a Si dangling bond (backed by two Si and one Ge) with added H near the interface of HfO2/SiO2 on Si0.75Ge0.25(001) strained to Si, 0.5 Å into the Si0.75Ge0.25 from interface 1, the upper (001) face of Si0.75Ge0.25 against SiO2 | hybrid DFT (HSE06) (remark: one site in one model; shallow levels aren't counted; a lower structure may be missing) | charge state stable throughout the band gap of Si0.75Ge0.25 0.00 e
vacant O site near the interface of SiO2 on the (001) surface of Si0.75Ge0.25 strained to Si, 5.6 Å into the amorphous SiO2 from interface 2, at a site bonded to 2 Si | HISS (remark: one site in one model; shallow levels aren't counted) | charge state stable throughout the band gap of Si0.75Ge0.25 0.00 e